TiFeSn (Pnma) | r²SCAN | elastic shear modulus 58.4 GPa | Young's modulus of elasticity 147 GPa | negative ratio of transverse to axial strain 0.26 | volumetric mass density 7.35 g cm⁻³ | bulk modulus 98.2 GPa | universal anisotropy index A^U 0.25
BaAgAuZn2 (Imm2) | r²SCAN | dNN(Ag–Zn) 2.60 Å | dNN(Au–Zn) 2.63 Å | shortest Zn–Zn distance 2.68 Å | dNN(Ba–Au) 3.44 Å
CeFe2Ge2 (I4/mmm) | r²SCAN | CIELAB lightness 75 | CIELAB red-green coordinate a* 0.00 | b* value 7 | CIE 1976 a,b chroma 7
Ag2HgSCl2 (Cmc21) | r2SCAN+rVV10 | occupation n_3p per Cl atom 5.6 | occupied Cl 3p band centre relative to the VBM -2.94 eV
Sc2TaGe2 (P4/mbm) | r²SCAN | average partial charge on scandium by Bader partitioning 1.50 e | average partial charge on tantalum by Bader partitioning 0.12 e | average partial charge on germanium by Bader partitioning -1.56 e
BaTa(PO4)2 (C2/m) | r²SCAN | effective mass of electrons 4.90 m₀
Ba5Pt2In (I4/mcm) | r²SCAN | average volume per atom 38 Å3/atom
K3Mn2Br2F5 (I4/mmm) | r2SCAN+U | valence-band hole effective mass within the ab plane 9.9 m₀ | mh* along c 6.0 m₀